First-principles data

the Σ3 (77-5)/(-1 -1 11)[1-10] asymmetric tilt grain boundary in fcc Al by DFT-PBEsol (remark: not checked against measurements) → work of separation 1.78 J/m²
the fcc Cu(111) / 12 F atoms per nm² / fcc Cu(111) junction, listed from the bottom up, close-packed rows parallel, the two leads aligned by DFT-r2SCAN (remark: this method missed its lab check; an idealized interface) → work of separation (at the weakest cut) 0.87 J/m²
Σ59(553)[1-10] symmetric tilt GB in fcc Rh by DFT-PBEsol (remark: not checked against measurements) → work of separation 3.97 J/m²
bcc W(001)/C/bcc W(001) junction with 8.3 C atoms per nm², stacking from bottom to top, close-packed rows parallel by RPBE (remark: the same calculation in r2SCAN missed its lab check; an idealized interface) → work of separation (at the weakest cut) 4.07 J/m²
Σ17 (223)[1-10] symmetric tilt boundary of a diamond-cubic silicon bicrystal by DFT-HSE06 (remark: not checked against measurements; a lower structure may exist; the cut leaves faces that lie above the crystal's plain ones; may depend on the cell's size) → work of separation 2.76 J/m²
(212) TB in C11b WSi2 by DFT-PBEsol (remark: not checked against measurements) → work of separation 3.46 J/m²
the (11-20) twin boundary in WC-type WC by RPBE (remark: not checked against measurements) → work of separation 4.49 J/m²
the Σ19 (532)[-111] symmetric tilt grain boundary in fcc Ag by DFT-r2SCAN (remark: not checked against measurements) → work of separation 1.60 J/m²